Simulation summary

HSE06 hybrid DFT run on tetragonal intermetallic Ti3Ir2Pd in P4/mmm finished: calculated band gap = 0.0 eV